First-principles data

* Ni$_2$S$_2$Tl(100) surface (space group I4/mmm), 7.4 Å thick film: GGA-PBE vacuum work function 4.57 eV